Computed values

hydroxylated (1-102)-oriented α-Al<sub>2</sub>O<sub>3</sub> slab with 4.1 singly coordinated and 4.1 bridging OH groups per nm², surface O atom (bonded to Al, and to Si of the adsorbate; accepting an H bond from O; level with the adsorbate-free surface's top heavy atom) beside the adsorbed product of the step O-H* + SiMe3(NMe2) → O-SiMe3* + HNMe2, surface coverage 0.82 nm⁻² by r²SCAN ΔSCF on r²SCAN+rVV10 geometries (remark: its lab check passed, but had no case like this; the product may have lower forms) -> O 1s core ionization energy (relative to the vacuum level of the surface with no adsorbate, calibrated using one experimental peak) 535.28 eV, O 1s binding energy shift relative to the substrate peak -0.54 eV, O 1s BE shift from the substrate line (initial-state part only) -0.68 eV, O 1s XPS shift due to final-state effects, measured from the substrate's own peak 0.14 eV
hydroxylated α-cristobalite SiO<sub>2</sub>(101) (single silanols, 4.9 OH/nm²), surface O atom (bonded to Si, and to Si of the adsorbate; 0.3 Å below the adsorbate-free surface's top heavy atom) beside the adsorbed product of the step O-Si(nPr)(OMe)2* + H2O → O-Si(OH)(OMe)2* + C3H8 (earlier: Si(nPr)(OMe)3 binds at O-H and loses OMe as MeOH), surface coverage 0.61 nm⁻² by HSE06 ΔSCF on r²SCAN+rVV10 geometries (remark: its lab check passed, but had no case like this; the product may have lower forms) -> O 1s core ionization energy (relative to the vacuum level of the surface with no adsorbate, calibrated using one experimental peak) 537.96 eV, O 1s binding energy shift relative to the substrate peak 0.01 eV
pristine copper (111) substrate, O atom (in Cl3MoO; bonded to Mo) of the adsorbed product of the step MoOCl4 → MoOCl3* + Cl*, surface coverage 1.14 nm⁻² by RPBE ΔSCF on r²SCAN+rVV10 geometries (remark: its lab check passed, but had no case like this; may be in another magnetic state; the product may have lower forms) -> O 1s binding energy (referenced to the Fermi level, calibrated to one measured line) 530.00 eV
pristine monoclinic ZrO<sub>2</sub>(-111), surface O atom (bonded to 3 Zr, and to C of the adsorbate; 0.4 Å below the adsorbate-free surface's top heavy atom) beside reacted hexafluorobutadiene (split into C4F4 (on O and Zr) and 2 × F (on Zr)), surface coverage 0.75 nm⁻² by PBEsol ΔSCF on r²SCAN+rVV10 geometries (remark: its lab check passed, but had no case like this; other products may be lower) -> O 1s core ionization energy (relative to the vacuum level of the surface with no adsorbate, calibrated using one experimental peak) 537.51 eV, O 1s binding energy shift relative to the substrate peak 2.17 eV
amorphous HfO<sub>2</sub> surface at a coverage of 6.7 OH per nm², surface O atom (bonded to H and Hf, and to Hf of the adsorbate; 0.9 Å below the adsorbate-free surface's top heavy atom) beside the adsorbed product of the step O-HfCl3* + H2O → O-HfCl2(OH)* + HCl (earlier: HfCl4 binds at O-H and loses Cl as HCl), surface coverage 0.84 nm⁻² by r²SCAN ΔSCF on r²SCAN+rVV10 geometries (remark: its lab check passed, but had no case like this; one small patch, and a learned potential made the glass; the product may have lower forms) -> O 1s core ionization energy (relative to the vacuum level of the surface with no adsorbate, calibrated using one experimental peak) 536.62 eV, O 1s binding energy shift relative to the substrate peak 2.27 eV, O 1s BE shift from the substrate line (initial-state part only) 1.05 eV, O 1s XPS shift due to final-state effects, measured from the substrate's own peak 1.22 eV
a-SiO<sub>2</sub> between two W(110) contacts (1.8 extra O/nm²), O atom (bonded to 1 Si at 1.61 Å and 1 W at 1.95 Å with an angle of 135°; 2.2 Å into the amorphous SiO2 from the electrode's outer plane) in a stack by LAK ΔSCF on r²SCAN geometries (remark: atoms' shifts narrowly missed their lab check; one small model of the interface; the stack has a lower, rebuilt form; the oxide's binding energies are probably too high) -> O 1s binding energy relative to the Fermi level, calibrated to one measured line 530.96 eV
bare amorphous InGaZnO4, surface O atom (bonded to Ga, and to C of the adsorbate; 0.2 Å above the adsorbate-free surface's top heavy atom) beside intact adsorbed CO, coverage 0.86 per nm² by r²SCAN ΔSCF on r²SCAN+rVV10 geometries (remark: its lab check passed, but had no case like this; one small patch, and a learned potential made the glass; a bond of the surface opens) -> O 1s core ionization energy (relative to the vacuum level of the surface with no adsorbate, calibrated using one experimental peak) 537.20 eV, O 1s binding energy shift relative to the substrate peak 1.16 eV, O 1s BE shift from the substrate line (initial-state part only) 0.51 eV, O 1s XPS shift due to final-state effects, measured from the substrate's own peak 0.65 eV
TiN(111) with a mixed O/OH termination (O:OH = 2:1) filling all sites of the next N layer, surface O atom (bonded to H and 3 Ti; donating an H bond to O, donating an H bond to S; 0.1 Å below the adsorbate-free surface's top heavy atom) beside reacted MeSO3H (split into CH3O3S (with no bond to the surface) and H (on O)), surface coverage 1.08 nm⁻² by r²SCAN ΔSCF on r²SCAN+rVV10 geometries (remark: its lab check passed, but had no case like this; an idealized termination; other products may be lower) -> O 1s binding energy (referenced to the Fermi level, calibrated to one measured line) 531.43 eV
Ru(0001)-(2×2) with 0.25 ML of O in hcp sites, surface O atom (bonded to 3 Ru, and to Pt of the adsorbate; 0.1 Å above the adsorbate-free surface's top heavy atom) beside intact adsorbed Pt(MeCp)Me3, surface coverage 0.99 nm⁻² by RPBE ΔSCF on r²SCAN+rVV10 geometries (remark: its lab check passed, but had no case like this; partly dissociated, with a bond stretched by over 18%) -> O 1s binding energy (referenced to the Fermi level, calibrated to one measured line) 530.46 eV
(OH + H)/GaN(10-10) (one Ga-OH bond per top Ga, one N-H bond per top N), surface O atom (bonded to H and Ga; accepting an H bond from N; level with the surface's top heavy atom; one of 6 alike) by PBEsol ΔSCF on r²SCAN+rVV10 geometries (remark: its lab check passed, but had no case like this) -> E<sub>B</sub>(O 1s) (E<sub>vac</sub> = 0, calibrated to one experimental line) 536.26 eV
clean NiAl(110), O atom (bonded to 2 Al and Ni of the surface; one of 3 alike) of reacted O3 (split into 3 × O (on Al and Ni)), surface coverage 1.08 nm⁻² by r²SCAN ΔSCF on r²SCAN+rVV10 geometries (remark: its lab check passed, but had no case like this; other products may be lower) -> O 1s binding energy (referenced to the Fermi level, calibrated to one measured line) 529.57 eV
silicon (100) surface in the 2×1 reconstruction with one chlorine atom bonded to each dimer atom, O atom (in Cl2MoO2; bonded to Mo, and to Si of the surface) of reacted MoO2Cl2 (turned into Cl3MoO2 (with Cl from the slab, on Si)), surface coverage 0.85 nm⁻² by PBEsol ΔSCF on r²SCAN+rVV10 geometries (remark: its lab check passed, but had no case like this; other products may be lower; less sure, as electrons probably drifted into a level that the hole pulls down) -> O 1s core ionization energy (relative to the vacuum level of the surface with no adsorbate, calibrated using one experimental peak) 536.61 eV
gaseous isopropanol (iPrOH), O atom (bonded to H and C), gas phase, single molecule by RPBE ΔSCF on r²SCAN+rVV10 geometries -> E<sub>B</sub>(O 1s) (E<sub>vac</sub> = 0, calibrated to one experimental line) 538.46 eV, O 1s XPS peak shift in binding energy, referenced to O with 2 bonded H neighbours in H<sub>2</sub>O vapour -1.44 eV
pristine tungsten (110) substrate, O atom (in C5O5W; bonded to C, and to W of the surface) of reacted W(CO)6 (split into C5O5W (on W) and CO (on W)), surface coverage 0.88 nm⁻² by PBEsol ΔSCF on r²SCAN+rVV10 geometries (remark: its lab check passed, but had no case like this; other products may be lower) -> O 1s binding energy (referenced to the Fermi level, calibrated to one measured line) 531.03 eV
hydroxylated wurtzite ZnO(0001) surface with 5.6 OH per nm² in bridge sites, surface O atom (bonded to H and Zn, and to Sn of the adsorbate; donating an H bond to O; 0.5 Å above the adsorbate-free surface's top heavy atom) beside the adsorbed product of the step O-H* + Sn(NMe2)4 → O-Sn(NMe2)3* + HNMe2, surface coverage 0.92 nm⁻² by r²SCAN ΔSCF on r²SCAN+rVV10 geometries (remark: its lab check passed, but had no case like this; the slab has an unscreened polarization field; the slab's own field lowers the top's lines by roughly 0.2 eV against the substrate's; the product may have lower forms) -> O 1s core ionization energy (relative to the vacuum level of the surface with no adsorbate, calibrated using one experimental peak) 534.52 eV, O 1s binding energy shift relative to the substrate peak 1.25 eV, O 1s BE shift from the substrate line (initial-state part only) 0.41 eV
clean MgO(100), O atom (bonded to C, and to Mg of the surface; O-C 1.16 Å, O-surface Mg 2.35 Å; one of 2 alike) of intact adsorbed W(CO)6, surface coverage 0.71 nm⁻² by HSE06 ΔSCF on r²SCAN+rVV10 geometries (remark: its lab check passed, but had no case like this) -> O 1s core ionization energy (relative to the vacuum level of the surface with no adsorbate, calibrated using one experimental peak) 537.34 eV, O 1s binding energy shift relative to the substrate peak 3.64 eV
gaseous sulfur dioxide (SO2), O atom (bonded to S; one of 2 alike), gas phase, single molecule by RPBE ΔSCF on r²SCAN+rVV10 geometries -> E<sub>B</sub>(O 1s) (E<sub>vac</sub> = 0, calibrated to one experimental line) 539.74 eV, O 1s XPS peak shift in binding energy, referenced to O with 2 bonded H neighbours in H<sub>2</sub>O vapour -0.16 eV
clean CoSi<sub>2</sub>(111) surface with Si–Co–Si trilayer termination, O atom (in OH; bonded to H, and to Si and Co of the surface; donating an H bond to O) of reacted H2O2 (split into OH (on Si) and OH (on Co and Si)), surface coverage 0.91 nm⁻² by r²SCAN ΔSCF on r²SCAN+rVV10 geometries (remark: its lab check passed, but had no case like this; other products may be lower) -> O 1s binding energy (referenced to the Fermi level, calibrated to one measured line) 531.71 eV
pristine molybdenum (110) substrate, O atom (bonded to N, and to Mo of the surface) of intact adsorbed N2O, surface coverage 0.89 nm⁻² by r²SCAN ΔSCF on r²SCAN+rVV10 geometries (remark: at best metastable, as a reacted form is lower) -> O 1s binding energy (referenced to the Fermi level, calibrated to one measured line) 530.65 eV
monoclinic HfO2(010) between TiN(001) electrodes with 3.7 more O per nm², O atom (bonded to 1 Al at 1.87 Å, 2 Hf at 2.08 to 2.56 Å and 1 Ti at 2.08 Å; bonded to the added Al; 2.0 Å into the monoclinic HfO2(010) from the electrode's outer plane) at Al on N's site (2.4 Å into the monoclinic HfO2(010) from the electrode's outer plane) in a stack by LAK ΔSCF on r²SCAN geometries (remark: atoms' shifts narrowly missed their lab check; one small model of the interface; includes a wider rearrangement of the stack; atoms move off their sites; the oxide's binding energies are probably too high) -> O 1s binding energy relative to the Fermi level, calibrated to one measured line 531.21 eV